{"compound": "cubic Nb6AlSn", "space_group": "Pm-3, no. 200", "method": "DFT-LDA", "remark": "doubtful: it includes the strain energy of another functional's geometry", "formation energy referenced to the Pm-3n phases of Nb3Al and Nb3Sn [meV atom⁻¹]": 3.219}